DFT results

crystal & system & theory & remark & nearest-neighbour distance from the molecule's Cl to surface Cu [Å] & shortest distance from the molecule's Mo to an inhibitor's N [Å] & height of the precursor Mo atom above the topmost heavy atom of the undisturbed layer [Å] & net Bader charge on the adsorbed molecule [e] \\
\hline
Cu(100) (clean surface) & MoCl5 adsorbed on a full inhibitor layer of aniline (bound by aniline → C6H6N* + ½ H2; 3.9 per nm²), less one molecule per cell,, in-plane cell area 1.01 nm² & r2SCAN+rVV10 & the inhibitors move aside, over an unknown barrier & 2.30 & 2.17 & -1.7 & -1.07 \\